DFT results

formula	method	E − E_initial [eV]
Si: silicon with 1 In and 2 Si added, in charge state +2, structure dcfeae	PBEsol	-0.41
HfO2: monoclinic HfO2 with 2 C and 1 N added, and 1 O removed, in charge state +1, structure 6cff34	PBEsol	0.88